L12 MnNi3 (Pm-3m), Ge substituting for Ni, 1 in 24 | r²SCAN+rVV10 | ΔE$_{sub}$: -0.62 eV
hexagonal Co$_3$Zn (11$\bar{2}$0) (P$\bar{6}$m2), 3.8 Å film | GGA-PBEsol | work function φ: 4.28 eV